Computed values

optB88-vdW//rev-vdW-DF2 run on Ni(cyclo[CCHCHCHCH])(CH2CHCH2) adsorbed on Si-terminated NiSi2(111) (remark: the same calculation in rev-vdW-DF2 missed its lab check) finished: E_form (ref. Ni(s), CH₄(g), H₂(g)) = 7.65 eV